DFT results

We ran HSE06 + SOC on CB electrons in Li2In2GeS6 (space group Cc) and found that its highest power factor over relaxation time (300 K) is 2.7 ×10¹⁰ W/(m K² s), its highest power factor over relaxation time (600 K) is 7.5 ×10¹⁰ W/(m K² s) and its highest power factor over relaxation time (900 K) is 13 ×10¹⁰ W/(m K² s).
When CB electrons in uranium trioxide (UO3) (space group Pm-3m) is calculated with HSE06 + SOC, the highest power factor over relaxation time (300 K) is 35 ×10¹⁰ W/(m K² s), the highest power factor over relaxation time (600 K) is 61 ×10¹⁰ W/(m K² s) and the highest power factor over relaxation time (900 K) is 75 ×10¹⁰ W/(m K² s).
When free holes in L12 LuAl3 is calculated with r2SCAN + SOC (remark: The undoped crystal's own electrons and holes change the coefficient by 10 μV/K or more up to 10²¹ per cm³ at 300 K, up to 10²¹ at 600 K and up to 10²¹ at 900 K, and the second set's often at heavier doping and lower temperature too. Those values, of which some even have their sign reversed, hang on the overlap, and on giving electrons and holes the same relaxation time. r2SCAN can close a real gap. HSE06 gives these bands no gap), the highest power factor over relaxation time (300 K) is 0.0087 ×10¹⁰ W/(m K² s) and the highest power factor over relaxation time (600 K) is 0.0071 ×10¹⁰ W/(m K² s).
We ran HSE06 + SOC on CB electrons in Ca2AlNbO6 (space group P2_1/c) and found that its highest power factor over relaxation time (300 K) is 15 ×10¹⁰ W/(m K² s), its highest power factor over relaxation time (600 K) is 35 ×10¹⁰ W/(m K² s) and its highest power factor over relaxation time (900 K) is 42 ×10¹⁰ W/(m K² s).
We ran r2SCAN + SOC on electrons in CaSn4Te5 (space group Immm) (remark: The undoped crystal's own electrons and holes change the coefficient by 10 μV/K or more up to 10¹⁸ per cm³ at 600 K and up to 10¹⁹ at 900 K, and the second set's often at heavier doping and lower temperature too. Those values, of which some even have their sign reversed, hang on the gap, and on giving electrons and holes the same relaxation time. r2SCAN usually makes a gap too narrow. HSE06 gives these bands a gap of 0.40 eV) and found that its highest power factor over relaxation time (300 K) is 14 ×10¹⁰ W/(m K² s), its highest power factor over relaxation time (600 K) is 54 ×10¹⁰ W/(m K² s) and its highest power factor over relaxation time (900 K) is 110 ×10¹⁰ W/(m K² s).
When free holes in barium metatantalate (BaTa2O6) (space group P-31m) is calculated with HSE06 + SOC, the highest power factor over relaxation time (with a coefficient of at least 100 microvolt per K, 300 K) is 4.2 ×10¹⁰ W/(m K² s).
We ran r2SCAN + SOC on free holes in Ga4GeSb2Te (space group I-42m) (remark: The undoped crystal's own electrons and holes change the coefficient by 10 μV/K or more up to 10¹⁸ per cm³ at 600 K and up to 10¹⁹ at 900 K, and the second set's often at heavier doping and lower temperature too. Those values, of which some even have their sign reversed, hang on the gap, and on giving electrons and holes the same relaxation time. r2SCAN usually makes a gap too narrow. HSE06 gives these bands a gap of 0.74 eV) and found that its highest power factor over relaxation time (with a coefficient of at least 100 microvolt per K, 300 K) is 4.4 ×10¹⁰ W/(m K² s), its highest power factor over relaxation time (with a coefficient of at least 100 microvolt per K, 600 K) is 16 ×10¹⁰ W/(m K² s) and its highest power factor over relaxation time (with a coefficient of at least 100 microvolt per K, 900 K) is 38 ×10¹⁰ W/(m K² s).
We ran HSE06 + SOC on CB electrons in copper thiophosphate (Cu3PS4) (space group I-42m) and found that its highest power factor over relaxation time (300 K) is 6.8 ×10¹⁰ W/(m K² s), its highest power factor over relaxation time (600 K) is 24 ×10¹⁰ W/(m K² s) and its highest power factor over relaxation time (900 K) is 47 ×10¹⁰ W/(m K² s).
When free holes in Cs2Te2 (space group Pbam) is calculated with r2SCAN + SOC (remark: The undoped crystal's own electrons and holes change the coefficient by 10 μV/K or more up to 10¹⁸ per cm³ at 900 K, and the second set's often at heavier doping and lower temperature too. Those values hang on the gap, and on giving electrons and holes the same relaxation time. r2SCAN usually makes a gap too narrow. HSE06 gives these bands a gap of 1.74 eV), the highest power factor over relaxation time (300 K) is 7.2 ×10¹⁰ W/(m K² s), the highest power factor over relaxation time (600 K) is 20 ×10¹⁰ W/(m K² s) and the highest power factor over relaxation time (900 K) is 28 ×10¹⁰ W/(m K² s).
When holes in M'-YTaO4 (space group P2/c) is calculated with HSE06 + SOC, the highest power factor over relaxation time (300 K) is 7.0 ×10¹⁰ W/(m K² s), the highest power factor over relaxation time (600 K) is 22 ×10¹⁰ W/(m K² s) and the highest power factor over relaxation time (900 K) is 34 ×10¹⁰ W/(m K² s).
When holes in Ba3Si4 (space group P42/mnm) is calculated with HSE06 + SOC, the highest power factor over relaxation time (300 K) is 10 ×10¹⁰ W/(m K² s), the highest power factor over relaxation time (600 K) is 17 ×10¹⁰ W/(m K² s) and the highest power factor over relaxation time (900 K) is 17 ×10¹⁰ W/(m K² s).
We ran HSE06 + SOC on electrons in NaNbS2 (space group P63/mmc) and found that its highest power factor over relaxation time (300 K) is 22 ×10¹⁰ W/(m K² s), its highest power factor over relaxation time (600 K) is 59 ×10¹⁰ W/(m K² s) and its highest power factor over relaxation time (900 K) is 93 ×10¹⁰ W/(m K² s).